First-principles data

TiN(100) (clean surface), bis(N,N'-diisopropylacetamidinato)manganese adsorbed, simulation cell cross-section 1.78 nm² by transition-state theory on optB88-vdW//r2SCAN+rVV10 (remark: not checked against measurements) => activation energy of non-dissociative desorption at 250 °C (Arrhenius) 2.47 eV, log10 of the rate constant for non-dissociative desorption in s⁻¹ at 150 °C -5.8, log10 of the rate constant for non-dissociative desorption in s⁻¹ at 250 °C -0.2, log10 of the rate constant for non-dissociative desorption in s⁻¹ at 350 °C 3.6, log10 of the rate constant for non-dissociative desorption in s⁻¹ at 450 °C 6.3
(0001) surface of β-Si3N4 bearing 6.0 Si-H bonds and 6.0 NH groups per square nanometer, tetrakis(dimethylamido)hafnium adsorbed, simulation cell cross-section 1.50 nm² by transition-state theory on ωB97M-V//r2SCAN+rVV10 (remark: not checked against measurements) => log10 of the rate constant for non-dissociative desorption in s⁻¹ at 150 °C 9.9, log10 of the rate constant for non-dissociative desorption in s⁻¹ at 250 °C 12.0
bare Ru(0001), bis(acetylacetonato)dicarbonylruthenium adsorbed on a full inhibitor layer of butanethiol (bound by BuSH → C4H9S* + ½ H2; 5.7 per nm²), 1.57 nm² cell by r2SCAN+rVV10 => shortest distance from the molecule's C to an inhibitor's H 2.74 angstrom, h(Ru) of the precursor above the uppermost heavy atom of the unperturbed layer 3.4 angstrom, total Bader charge of the adsorbed molecule -0.01 e
Ru(0001) surface covered by disordered RuO2 with 3.8 OH/nm² (Ru native-oxide model), bis(ethylcyclopentadienyl)ruthenium adsorbed, in-plane cell area 1.57 nm², pressure of the gas 10 Pa by transition-state theory on rev-vdW-DF2//r2SCAN+rVV10 (remark: not checked against measurements; its electronic state is in doubt; one patch of a glass that a learned potential made) => log10 θeq of the intact molecule at 250 °C, neglecting reactions -4.4
SiOCH model surface of methylated a-SiO2 (2.8 Si-CH3/nm², 1.4 OH/nm²), reaction O-[C3H9Si]* + NiCp2 → O-Ni(C5H5)* + [C3H9Si]C5H5 (NiCp2 = bis(cyclopentadienyl)nickel) at a full inhibitor layer of (dimethylamino)trimethylsilane (bound by SiMe3(NMe2) + H* → SiC3H9* + C2H7N; 0.7 per nm²), in-plane cell area 1.45 nm², pressure of the gas 10 Pa by transition-state theory on HSE06-D3(BJ)//r2SCAN+rVV10 (remark: not checked against measurements; an unconfirmed saddle; its electronic state is in doubt; one patch of a glass that a learned potential made; the slab may have a lower form; with estimated vibrations) => log10 of the surface reaction rate constant relative to the adsorbed state, k in s⁻¹, T = 250 °C -16.0
pristine amorphous Al2O3, reaction Ru(dmbd)(CO)3 → RuC9H10O3* (in which its C bonds to the surface's O; Ru(dmbd)(CO)3 = tricarbonyl(2,3-dimethylbutadiene)ruthenium), simulation cell cross-section 1.11 nm² by optB88-vdW//r2SCAN+rVV10 (remark: r2SCAN+rVV10 missed its lab check on barriers; one patch of a glass that a learned potential made) => activation energy from the adsorbed state 0.57 eV, transition-state energy relative to the separated reactants -0.75 eV
clean tungsten (110) surface, reaction [C6H5N]H* + LaCp3 → [C6H5N]La(C5H5)2* + CpH (LaCp3 = tris(cyclopentadienyl)lanthanum) at a full inhibitor layer of aniline (bound by aniline → C6H6N* + ½ H2; 2.7 per nm²), simulation cell cross-section 1.48 nm² by r2SCAN+rVV10 => Bader charge on the reacting N atom in the transition state -1.25 e, Bader charge on the reacting H atom in the transition state 0.23 e, Bader charge on the reacting La atom in the transition state 1.89 e, Bader charge on the reacting C atom in the transition state -0.21 e
clean copper (111) surface, reaction Ru(acac)3 → Ru(acac)2* + acac* (Ru(acac)3 = tris(acetylacetonato)ruthenium), in-plane cell area 1.48 nm², pressure of the gas 10 Pa by transition-state theory on rev-vdW-DF2//r2SCAN+rVV10 (remark: this method missed its lab check on sticking probabilities; a lower, reacted state exists; the product can fall back, so it assumes a further step that takes 1 s; the saddle may be that of another motion) => log₁₀ of the net reaction rate per surface site (s⁻¹) at 150 °C, side reactions ignored -5.7, log₁₀ of the net reaction rate per surface site (s⁻¹) at 250 °C, side reactions ignored -7.5, log₁₀ of the net reaction rate per surface site (s⁻¹) at 350 °C, side reactions ignored -8.6, log₁₀ of the net reaction rate per surface site (s⁻¹) at 450 °C, side reactions ignored -9.5